| Formula | Case | Theory | Remark | Result |
|---|---|---|---|---|
| bare cubic TaN(100), distorted | inhibitor layer of (dimethylamino)trimethylsilane (bound by SiMe3(NMe2) → SiC5H14N* + ½ H2), 1.54 nm² cell | RPBE//r²SCAN+rVV10 | r2SCAN+rVV10 missed its lab check on layers' densities and losses; its electronic state is in doubt | incremental reaction energy per molecule from 0 to 0.6 molecules per nm² 0.09 eV |
| clean TiN (100) facet | reaction Mo(cht)(CO)3 → C10H7MoO3* + H* (by C-H scission, on the surface's metal atoms; Mo(cht)(CO)3 = tricarbonyl(cycloheptatriene)molybdenum) at a full inhibitor layer of pyridine (bound by pyridine → C5H4N* + ½ H2; 4.5 per nm²), 1.78 nm² periodic slab model | optB88-vdW//r²SCAN+rVV10 | not checked against measurements; a higher saddle may lie on the way | energy of the transition state with respect to the separated reactants 2.54 eV; ETS(inhibited) − ETS(uninhibited), each at its best site 2.99 eV |
| Cu (111), bare | reaction HfCp2Me2 → Hf(C5H5)2Me* + Me* (HfCp2Me2 = bis(cyclopentadienyl)dimethylhafnium) at a full inhibitor layer of pyridine (bound by pyridine → C5H4N* + ½ H2; 4.7 per nm²), less one molecule per cell,, 1.48 nm² periodic slab model | rev-vdW-DF2//r²SCAN+rVV10 | not checked against measurements | reaction energy with the products still adsorbed, referenced to the separated reactants 0.42 eV |
| amorphous HfO2 with 6.7×10¹⁴ OH/cm² | reaction [C2H2N3]* + HfCl4 → Cl* + [C2H2N3]HfCl3* at a full inhibitor layer of 1,2,4-triazole (bound by triazole + OH* → C2H2N3* + H2O; 4.2 per nm²), 1.19 nm² periodic slab model | HSE06-D3(BJ)//r²SCAN+rVV10 | not checked against measurements; from a constrained structure, not a true saddle; one patch of a glass that a learned potential made | energy of the transition state with respect to the separated reactants -1.22 eV; activation barrier from the adsorbed state 0.31 eV |
| Ru(0001) surface covered by disordered RuO2 with 3.8 OH/nm² (Ru native-oxide model) | reaction O-H* + HfCl4 → O-HfCl3* + HCl at a full inhibitor layer of butanethiol (bound by BuSH + OH* → C4H9S* + H2O; 3.8 per nm²), less one molecule per cell,, 1.57 nm² periodic slab, gas held at 10 Pa | transition-state theory on r²SCAN+rVV10 | not checked against measurements; its electronic state is in doubt; one patch of a glass that a learned potential made; the reference layer relaxed to a lower form; with estimated vibrations | Arrhenius Ea of the reaction from the adsorbed state at 250 °C 1.06 eV; log10 of the forward prefactor in s⁻¹ at 250 °C, with the adsorbed state as the initial state 13.1; log10 of the rate constant from the adsorbed state in s⁻¹ at 250 °C 2.9; log10(k_−1/s⁻¹) for the reverse step at 250 °C 10.6; base-10 logarithm of the reactive sticking coefficient, 250 °C -0.2 |
| amorphous WO3 with 4.1 OH per nm² (a model of tungsten's native oxide), carrying the product of O-H* + Ru(cymene)(chd) → O-Ru(chd)(cymene·H)* | reaction Ru(chd)(cymene·H)* + H2 → RuH(chd)* + cymene·H2 (with further changes of bonds), 1.46 nm² periodic slab, gas held at 10 Pa | transition-state theory on HSE06-D3(BJ)//r²SCAN+rVV10 | not checked against measurements; a lower path may exist; one patch of a glass that a learned potential made; other bonds change too | log10(k_−1/s⁻¹) for the reverse step at 250 °C 1.4 |
| amorphous Al2O3 with 7.2×10¹⁴ OH/cm² | reaction O-[C3H9Si]* + MoO2(acac)2 → O-MoO(acac)2(O[C3H9Si])* (MoO2(acac)2 = bis(acetylacetonato)dioxomolybdenum) at a full inhibitor layer of (dimethylamino)trimethylsilane (bound by SiMe3(NMe2) + H* → SiC3H9* + C2H7N; 2.7 per nm²), 1.11 nm² periodic slab model | r²SCAN+rVV10 | one patch of a glass that a learned potential made; the slab has a lower form | shorter active Si-O distance in the transition state 1.73 Å; larger reactive Si-O separation at the transition state 2.04 Å; reacting Mo···O separation at the transition state 2.38 Å |
| hydroxylated monoclinic ZrO2(-111), with 4.5 bridging OH per nm², carrying the product of O-H* + RuCpEt(CO)2 → O-RuEt(CO)2* + CpH | reaction RuEt(CO)2* + H2 → RuH(CO)2* + C2H6, 1.33 nm² periodic slab model | r²SCAN+rVV10 | not checked against measurements; the reference surface relaxed to a lower form | reaction energy with the products still adsorbed, referenced to the separated reactants -0.76 eV; reaction energy from the separated reactants to the separated products -0.39 eV; energy of the separated products relative to the separated reactants, with surface annealing -0.71 eV; ΔE_des (gaseous product) 0.37 eV |
| W (110), bare | pentakis(dimethylamido)tantalum adsorbed on a full inhibitor layer of butanethiol (bound by BuSH → C4H9S* + ½ H2; 6.1 per nm²), less one molecule per cell,, 1.48 nm² periodic slab model | r²SCAN+rVV10 | not checked against measurements; the reference layer relaxed to a lower form | E_ads of the molecule (negative = bound) -0.67 eV |
| Rh (111), bare | reaction [C6H6N]* + HfCl4 → Cl* + [C6H6N]HfCl3 at a full inhibitor layer of aniline (bound by aniline → C6H6N* + ½ H2; 3.0 per nm²), 0.99 nm² periodic slab model | rev-vdW-DF2//r²SCAN+rVV10 | not checked against measurements; from a constrained structure, not a true saddle; its electronic state is in doubt; r2SCAN+rVV10's magnetism here may be an artefact | energy of the transition state with respect to the separated reactants -0.58 eV; activation barrier from the adsorbed state 0.38 eV |
| Mo (110), bare | H2 adsorbed on a full inhibitor layer of pyridine (bound by pyridine → C5H4N* + ½ H2; 4.6 per nm²), 1.54 nm² periodic slab model | r²SCAN+rVV10 | - | d(H_ads–C_surf), shortest 2.88 Å; net Bader charge on the adsorbed molecule 0.00 e |
| bare C54-TiSi2(001) | reaction Ru(C6H6)(chd) → Ru(C6H6)* + chd* (Ru(C6H6)(chd) = (benzene)(1,3-cyclohexadiene)ruthenium), 1.57 nm² cell, gas at 10 Pa | transition-state theory on r²SCAN+rVV10 | this method missed its lab check on sticking probabilities; from a constrained structure, not a true saddle; the adsorbed molecule has a nearly broken bond; the slab has a lower form; with estimated vibrations | log10 of the forward prefactor in s⁻¹ at 250 °C, with the adsorbed state as the initial state 14.1; log10 of the rate constant from the adsorbed state in s⁻¹ at 250 °C 5.1 |
| bare Co(0001) | reaction Mo(NtBu)2(NMe2)2 → Mo(NtBu)2(NMe2)* + NMe2* (Mo(NtBu)2(NMe2)2 = bis(tert-butylimido)bis(dimethylamido)molybdenum), 1.47 nm² cell | optB88-vdW//r²SCAN+rVV10 | r2SCAN+rVV10 missed its lab check on barriers; from a constrained structure, not a true saddle | activation barrier from the adsorbed state 0.15 eV; energy of the transition state with respect to the separated reactants -2.18 eV |
| amorphous SiO2 with 4.1 OH per nm² | reaction O-H* + Ru(EtCp)2 → O-Ru(EtCp)* + EtCpH (Ru(EtCp)2 = bis(ethylcyclopentadienyl)ruthenium) at a full inhibitor layer of 2,2,6,6-tetramethyl-3,5-heptanedione (enol) (bound by Hthd + OH* → C11H19O2* + H2O; 1.4 per nm²), less one molecule per cell,, 1.45 nm² cell, gas at 10 Pa | transition-state theory on optB88-vdW//r²SCAN+rVV10 | not checked against measurements; one patch of a glass that a learned potential made; the product can fall back, so it assumes a further step that takes 1 s; the slab has a lower form; with estimated vibrations | lg(r_net / s⁻¹) per site, competing pathways excluded, T = 350 °C -6.8 |
| Ru (0001), bare | reaction [C3H4F3S]* + Hf(NMe2)4 → NMe2* + [C3H4F3S]Hf(NMe2)3 (Hf(NMe2)4 = tetrakis(dimethylamido)hafnium) at a full inhibitor layer of CF3C2H4SH (bound by CF3C2H4SH → C3H4SF3* + ½ H2; 5.7 per nm²), 1.57 nm² periodic slab, gas held at 10 Pa | transition-state theory on rev-vdW-DF2//r²SCAN+rVV10 | not checked against measurements; a surface atom is drawn up, over an unknown barrier; an inhibitor lifts off the surface, over an unknown barrier; from a constrained structure, not a true saddle; with estimated vibrations | log10 of the rate constant from the adsorbed state in s⁻¹ at 250 °C -70.1 |
| a-Ta2O5 at 4.7 OH nm⁻² with surface-bound O-MoO2(acac)* from the MoO2(acac)2 + O-H* ligand-exchange step with Hacac elimination | reaction MoO2(acac)* + H2 → MoHO2* + Hacac, 1.27 nm² periodic slab, gas held at 10 Pa | transition-state theory on rev-vdW-DF2//r²SCAN+rVV10 | not checked against measurements; one patch of a glass that a learned potential made; the precursor's own reaction is doubtful; the reference surface relaxed to a lower form; the slab has a lower form | lg(r_net / s⁻¹) per site, competing pathways excluded, T = 150 °C -12.4; lg(r_net / s⁻¹) per site, competing pathways excluded, T = 250 °C -9.5; lg(r_net / s⁻¹) per site, competing pathways excluded, T = 350 °C -7.5; lg(r_net / s⁻¹) per site, competing pathways excluded, T = 450 °C -6.0 |